Simulation summary

Compound  Method  Remark  Result
non-crystalline Ge47Te31Ag17Se5  r2SCAN+rVV10  a learned potential made the glass; this method failed its lab check; its conductivities tend to be low  Allen–Feldman thermal conductivity κAF at T = 600 K 0.200 W/(m·K)
non-crystalline GeO2-PbO (molar ratio 50:50)  r2SCAN+rVV10  a learned potential made the glass; this method failed its lab check; its conductivities tend to be low  Allen–Feldman thermal conductivity κAF at T = 100 K 0.248 W/(m·K); Allen–Feldman thermal conductivity κAF at T = 150 K 0.310 W/(m·K); Allen–Feldman thermal conductivity κAF at T = 200 K 0.350 W/(m·K); Allen–Feldman thermal conductivity κAF at T = 250 K 0.378 W/(m·K); Allen–Feldman thermal conductivity κAF at T = 400 K 0.422 W/(m·K); Allen–Feldman thermal conductivity κAF at T = 500 K 0.436 W/(m·K)
non-crystalline GeO2-TeO2 (molar ratio 10:90)  r2SCAN+rVV10  a learned potential made the glass; this method failed its lab check; its conductivities tend to be low  Allen–Feldman thermal conductivity κAF at T = 600 K 0.593 W/(m·K)
amorphous Hf90Al10 oxynitride with 14% N  r2SCAN+rVV10  a learned potential made the glass; this method failed its lab check; its conductivities tend to be low  Allen–Feldman thermal conductivity κAF at T = 600 K 0.959 W/(m·K)